Calculated properties

AuInSn (space group F-43m), (110) surface, 11.7 Å film; DFT (PBEsol); near-Fermi-level density of states (DOS, window half-width ≈ 0.2 eV): 0.445 states/eV per atom
hexagonal Nb2CoAl3 (10-10) surface (space group P63/mmc, No. 194), 8.9 Å film; hybrid DFT (HSE06); near-Fermi-level density of states (DOS, window half-width ≈ 0.2 eV): 0.363 states/eV per atom
orthorhombic PdZn5 (110) surface (space group Amm2, No. 38), 7.0 Å film; rev-vdW-DF2; near-Fermi-level density of states (DOS, window half-width ≈ 0.2 eV): 0.358 states/eV per atom
SrCu, thin (11-20)-oriented layer, about 8 Å thick, with Au for the outermost Cu; DFT (r2SCAN); near-Fermi-level density of states (DOS, window half-width ≈ 0.2 eV): 0.532 states/eV per atom
Nb2Ni (space group I4/mcm), (100) surface, 12.3 Å film; DFT-LDA; near-Fermi-level density of states (DOS, window half-width ≈ 0.2 eV): 1.218 states/eV per atom
tetragonal Fe7Si (space group I4/mmm, No. 139); DFT (r2SCAN); near-Fermi-level density of states (DOS, window half-width ≈ 0.2 eV): 0.646 states/eV per atom; electron spin polarization in an energy window around EF: -44.32 %; largest atomic spin magnetic moment: 2.568 μ_B
orthorhombic La2CoPtGe4 (space group Amm2, No. 38); DFT (PBEsol); near-Fermi-level density of states (DOS, window half-width ≈ 0.2 eV): 0.494 states/eV per atom
Ti5Ta (space group P-62m), (10-10) surface, 13.0 Å film; DFT (r2SCAN); near-Fermi-level density of states (DOS, window half-width ≈ 0.2 eV): 1.339 states/eV per atom